Simulation summary

We ran PBE0-D3(BJ)/SMD//B3LYP-D4 on the aqueous cleavage of the Si-O bond of Si(OH)2-O in the ring Si(OH)2O(SiH2O) (a cluster model of strained SiO2) by F⁻ (3 further explicit waters, etchant at 1 mol/L, associative path) (remark: this method missed its lab check) and found that its Gibbs free energy of the reactant complex relative to the separated reactants at 25 °C is 2.7 kJ/mol, its ΔG‡(TS1) vs. separated reactants (Si–F formation, 25 °C) is 25.9 kJ/mol, its ΔG_IM relative to the sum of the isolated reactants (adduct intermediate, T = 25 °C) is -27.1 kJ/mol, its free energy of the second transition state (Si–O bond breaking) relative to the isolated reactants at 25 °C is -26.0 kJ/mol and its relative free energy of the product complex (PC) at 25 °C, with the sum of the isolated reactants set to zero is -76.2 kJ/mol.
When the aqueous cleavage of the Si-N bond of Si(NH2)3-NHSiH3 (a cluster model of silicon nitride) by water (helped by H2SO4) (3 further explicit waters, etchant at 1 mol/L, its parts already together, associative path) is calculated with r²SCAN-D4/SMD//B3LYP-D4 (remark: this method missed its lab check), the Gibbs free energy of the reactant complex relative to the separated reactants at 25 °C is -38.6 kJ/mol, the ΔG‡(TS1) vs. separated reactants (Si–O formation, 25 °C) is -29.7 kJ/mol, the free-energy difference at 25 °C (first intermediate, an adduct, minus separated reactants) is -65.5 kJ/mol, the ΔG of the second intermediate vs. separated reactants (adduct, 25 °C) is -97.1 kJ/mol, the Gibbs free energy change at 25 °C from the isolated reactants to the third transition state (transfer of hydrogen) is -94.7 kJ/mol and the Gibbs free energy of the third intermediate (adduct) relative to the separated reactants at 25 °C is -108.4 kJ/mol.
We ran LC-ωPBE-D3(BJ)/SMD//B3LYP-D4 on the aqueous cleavage of the Si-O bond of Si(OSi(OH)3)2(OH)-OSi(OH)3 (a cluster model of SiO2) by F⁻ (3 further explicit waters, etchant at 1 mol/L, associative path) (remark: this method missed its lab check) and found that its Gibbs free energy of the reactant complex relative to the separated reactants at 25 °C is -3.0 kJ/mol, its ΔG‡(TS1) vs. separated reactants (Si–F formation, 25 °C) is 40.7 kJ/mol, its ΔG_IM relative to the sum of the isolated reactants (adduct intermediate, T = 25 °C) is 31.2 kJ/mol, its free energy of the second transition state (Si–O bond breaking) relative to the isolated reactants at 25 °C is 64.2 kJ/mol and its relative free energy of the product complex (PC) at 25 °C, with the sum of the isolated reactants set to zero is 25.7 kJ/mol.
We ran PBE0-D3(BJ)/SMD//B3LYP-D4 on the aqueous oxidation of the Si-Ge bond of SiH(OH)2-GeH3 (a cluster model of SiGe) by HO2⁻ (3 further explicit waters, etchant at 1 mol/L, multistep oxidation) (remark: this method missed its lab check) and found that its Gibbs free energy of the reactant complex relative to the separated reactants at 25 °C is -17.8 kJ/mol, its ΔG‡(TS1) vs. separated reactants (Si–O formation, 25 °C) is 20.7 kJ/mol, its ΔG_IM relative to the sum of the isolated reactants (adduct intermediate, T = 25 °C) is -1.0 kJ/mol, its G_rel of TS2 (Ge–O formation, Si–Ge and O–O scission, H-transfer, 25 °C, zero at isolated reactants) is 8.0 kJ/mol and its relative free energy of the product complex (PC) at 25 °C, with the sum of the isolated reactants set to zero is -467.8 kJ/mol.